DFT results

r2SCAN predicts that FeCo$_{2}$C [P$\bar{3}$m1, #164] has a calculated band gap E$_{g}$ of 0.0 eV.
vdW-DF3-opt2 gives Cd$_{3}$Sb$_{2}$Br$_{6}$ [R$\bar{3}$m, #166] a magnetic moment of 0.0 μ_B/atom.
r2SCAN+D4 predicts that the (0001) surface of Sc2CI2 [P-3m1] has an ionization potential of 4.9 eV.
r2SCAN+rVV10 predicts that Sr$_{2}$La$_{2}$SiTe$_{2}$Se [R$\bar{3}$m, #166] has a formation energy per atom of -1.8 eV/atom.
an estimate of Ce³⁺'s light (r2SCAN+U ΔSCF and a learned potential's force constants) predicts that Y$_{2}$HfO$_{5}$ [Cmcm, #63] has a predicted Stokes shift ΔS of the Ce³⁺ activator of 0.54 eV and an estimated FWHM of each of the two Ce³⁺ emission bands at 300 K of 314 meV.
r2SCAN gives Y$_{3}$Au$_{3}$Sb$_{4}$ [I$\bar{4}$3d, #220] a formation energy per atom of -0.9 eV/atom.
r2SCAN gives Mg$_{16}$AuZr$_{7}$O$_{32}$ [P$\bar{1}$, #2] a magnetic moment of 0.0 μ_B/atom.
r2SCAN predicts that a (01$\bar{1}$2)-oriented surface of Ba$_{2}$Cu$_{2}$Te [R$\bar{3}$m, #166] has a surface energy σ of 0.5 J m⁻².